hexagonal GaN (P63mc) with Hf substituting for 2.78% of the Ga atoms (1.2×10²¹ cm⁻³), periodic array of neutral dopants, at the undoped r2SCAN lattice, no spin-orbit coupling
functional: HSE06 on r2SCAN geometries
remark: not checked against measurements
Fermi energy referenced to the CBM (RBA, dopant-free host, same electron density): 1.329 eV
DOS(EF) of the pristine host under equivalent rigid-band electron doping: 2e+21 per eV per cm³

Si-doped InAlP2 (P-4m2, 1.4×10²¹ cm⁻³, 12.5% of Al sites substituted), ordered alloy, periodic array of neutral dopants, at the undoped r2SCAN lattice, no spin-orbit coupling
functional: DFT-r2SCAN
remark: not checked against measurements; the Fermi level is uncertain; the sampled k-points may miss some valleys
Fermi level relative to the conduction band minimum: 0.311 eV

F-43m phase of ZnTe with Cl-for-Te substitution at 6.25% of the Te positions (doping level 1.1×10²¹ cm⁻³), periodic array of neutral dopants, at the undoped r2SCAN+rVV10 lattice, no spin-orbit coupling
functional: LAK on r2SCAN geometries
remark: not checked against measurements
Fermi energy referenced to the CBM (RBA, dopant-free host, same electron density): 0.572 eV
DOS(EF) of the pristine host under equivalent rigid-band electron doping: 8.3e+21 per eV per cm³

Zn2SnO4 (P4122) with 12.5% of the Sn sites occupied by Sb (1.5×10²¹ cm⁻³), periodic array of neutral dopants, at the undoped r2SCAN lattice, no spin-orbit coupling
functional: HSE06 on r2SCAN geometries
remark: not checked against measurements; the Fermi level is uncertain
Fermi level relative to the conduction band minimum: 1.408 eV

InN (P63mc) with C on 1.39% of the In sites (4.5×10²⁰ cm⁻³), periodic array of neutral dopants, at the undoped r2SCAN lattice, site symmetry m, no spin-orbit coupling
functional: DFT-r2SCAN
remark: not checked against measurements
EF − E_CBM of the pure host at equal electron concentration with a homogeneous compensating background charge: 1.255 eV

ZnSe (F-43m) with Al on 1.56% of the Zn sites (3.4×10²⁰ cm⁻³), periodic array of neutral dopants, at the undoped r2SCAN lattice, no spin-orbit coupling
functional: TASK on r2SCAN geometries
remark: not checked against measurements
Fermi level relative to the conduction band minimum: 0.763 eV

InAlP2 (P-4m2) with Si on 6.25% of the Al sites (6.8×10²⁰ cm⁻³), ordered alloy, periodic array of neutral dopants, at the undoped r2SCAN lattice, no spin-orbit coupling
functional: HSE06 on r2SCAN geometries
remark: not checked against measurements; the sampled k-points may miss some valleys
Fermi level relative to the conduction band minimum: 0.250 eV

InAlP2 (P-4m2) with Sn on 12.5% of the In sites (1.4×10²¹ cm⁻³), ordered alloy, periodic array of neutral dopants, at the undoped r2SCAN lattice, no spin-orbit coupling
functional: DFT-r2SCAN
remark: not checked against measurements
Fermi energy referenced to the CBM (RBA, dopant-free host, same electron density): 0.377 eV
DOS(EF) of the pristine host under equivalent rigid-band electron doping: 7.2e+21 per eV per cm³

InAlP2:Si (P-4m2, [Si] = 6.8×10²⁰ cm⁻³, 6.25% of In sites), ordered alloy, periodic array of neutral dopants, at the undoped r2SCAN lattice, no spin-orbit coupling
functional: TASK on r2SCAN geometries
remark: not checked against measurements; the sampled k-points may miss some valleys
EF − E_CBM of the pure host at equal electron concentration with a homogeneous compensating background charge: 0.170 eV

F-43m phase of GaP with Te-for-P substitution at 6.25% of the P positions (doping level 1.5×10²¹ cm⁻³), periodic array of neutral dopants, at the undoped r2SCAN lattice, no spin-orbit coupling
functional: HSE06 on r2SCAN geometries
remark: not checked against measurements; the sampled k-points may miss some valleys
Fermi level relative to the conduction band minimum: 0.436 eV

Zn2SnO4 (P4122) with 6.25% of the Zn sites occupied by Ce (1.5×10²¹ cm⁻³), periodic array of neutral dopants, site beside 4 O, at the undoped r2SCAN lattice, site symmetry 2, no spin-orbit coupling
functional: TASK on r2SCAN geometries
remark: not checked against measurements
EF − E_CBM of the pure host at equal electron concentration with a homogeneous compensating background charge: 1.301 eV

wurtzite CdSe (P63mc) with an In-for-Cd substitution level of 2.78%, 4.9×10²⁰ per cm³, periodic array of neutral dopants, at the undoped r2SCAN+rVV10 lattice, no spin-orbit coupling
functional: HSE06 on r2SCAN geometries
remark: not checked against measurements
Fermi energy referenced to the CBM (RBA, dopant-free host, same electron density): 1.107 eV
DOS(EF) of the pristine host under equivalent rigid-band electron doping: 1e+21 per eV per cm³

SnO2:I (P42/mnm, 1.04% of O sites, [I] = 5.7×10²⁰ cm⁻³), periodic array of neutral dopants, at the undoped r2SCAN lattice, site symmetry m, no spin-orbit coupling
functional: DFT-r2SCAN
remark: not checked against measurements; another form is close in energy, and other methods may prefer it
EF − E_CBM of the pure host at equal electron concentration with a homogeneous compensating background charge: 0.900 eV

BP (F-43m) with Si on 6.25% of the B sites (2.7×10²¹ cm⁻³), periodic array of neutral dopants, at the undoped r2SCAN lattice, no spin-orbit coupling
functional: HSE06 on r2SCAN geometries
remark: not checked against measurements; the Fermi level is uncertain
Fermi level relative to the conduction band minimum: 0.488 eV

heavily phosphorus-doped Si3Ge (P-4m2, doping concentration 3.8 × 10²⁰ cm⁻³, 1.04% of the Si sublattice), ordered alloy, periodic array of neutral dopants, site beside 4 Si, at the undoped r2SCAN lattice, site symmetry -42m, no spin-orbit coupling
functional: TASK on r2SCAN geometries
remark: not checked against measurements; another form is close in energy, and other methods may prefer it; the sampled k-points may miss some valleys
EF − E_CBM of the pure host at equal electron concentration with a homogeneous compensating background charge: 0.350 eV

α-phase Ga2O3 (space group R-3c) with 3.12% of the Ga atoms replaced by Hf (1.3×10²¹ cm⁻³), periodic array of neutral dopants, at the undoped r2SCAN lattice, no spin-orbit coupling
functional: HSE06 on r2SCAN geometries
remark: not checked against measurements
Fermi level relative to the conduction band minimum: 1.297 eV

Nb-doped β-Ga2O3 (C2/m, 1.67% of Ga sites substituted, 6.3×10²⁰ cm⁻³), periodic array of neutral dopants, site beside 6 O, at the undoped r2SCAN lattice, site symmetry m, no spin-orbit coupling
functional: DFT-r2SCAN
remark: not checked against measurements; dopant states pin the Fermi level, so the carrier count is an estimate
Fermi energy referenced to the CBM (RBA, dopant-free host, same electron density): 0.761 eV
DOS(EF) of the pristine host under equivalent rigid-band electron doping: 1.3e+21 per eV per cm³

In-site-doped In2O3 (Ia-3) with [Nb]/([Nb] + [In]) = 3.12% (9.5×10²⁰ cm⁻³), periodic array of neutral dopants, site beside 6 O, at the undoped r2SCAN lattice, site symmetry 2, no spin-orbit coupling
functional: HSE06 on r2SCAN geometries
remark: not checked against measurements; another form is close in energy, and other methods may prefer it
Fermi energy referenced to the CBM (RBA, dopant-free host, same electron density): 1.708 eV
DOS(EF) of the pristine host under equivalent rigid-band electron doping: 2.3e+21 per eV per cm³

crystalline InGaZnO4 (R3m) containing 4.9×10²⁰ cm⁻³ of substitutional Ti on 4% of the Zn positions, crystal with Ga and Zn in separate layers, periodic array of neutral dopants, at the undoped r2SCAN lattice, no spin-orbit coupling
functional: DFT-r2SCAN
remark: not checked against measurements
Fermi energy referenced to the CBM (RBA, dopant-free host, same electron density): 1.135 eV
DOS(EF) of the pristine host under equivalent rigid-band electron doping: 1.7e+21 per eV per cm³

crystalline InGaZnO4 (R3m) containing 4.9×10²⁰ cm⁻³ of substitutional Zr on 4% of the In positions, crystal with Ga and Zn in separate layers, periodic array of neutral dopants, at the undoped r2SCAN lattice, no spin-orbit coupling
functional: LAK on r2SCAN geometries
remark: not checked against measurements
EF − E_CBM of the pure host at equal electron concentration with a homogeneous compensating background charge: 0.763 eV

Zn2SnO4 (P4122) with Zr/(Zr+Zn) = 3.12% (7.7×10²⁰ cm⁻³), periodic array of neutral dopants, site beside 6 O, at the undoped r2SCAN lattice, site symmetry 2, no spin-orbit coupling
functional: LAK on r2SCAN geometries
remark: not checked against measurements; another form is close in energy, and other methods may prefer it
Fermi level relative to the conduction band minimum: 1.341 eV

In2O3 (Ia-3) with Se on 6.25% of the In sites (1.9×10²¹ cm⁻³), periodic array of neutral dopants, site beside 6 O, at the undoped r2SCAN lattice, site symmetry 1, no spin-orbit coupling
functional: TASK on r2SCAN geometries
remark: not checked against measurements; another form is close in energy, and other methods may prefer it
Fermi level relative to the conduction band minimum: 1.279 eV

O-site-doped In2O3 (Ia-3) with [I]/([I] + [O]) = 2.08% (9.5×10²⁰ cm⁻³), periodic array of neutral dopants, at the undoped r2SCAN lattice, no spin-orbit coupling
functional: DFT-r2SCAN
remark: not checked against measurements
Fermi level relative to the conduction band minimum: 1.191 eV

F-43m phase of BP with S-for-P substitution at 3.12% of the P positions (doping level 1.3×10²¹ cm⁻³), periodic array of neutral dopants, at the undoped r2SCAN lattice, no spin-orbit coupling
functional: HSE06 on r2SCAN geometries
remark: not checked against measurements
Fermi level relative to the conduction band minimum: 0.294 eV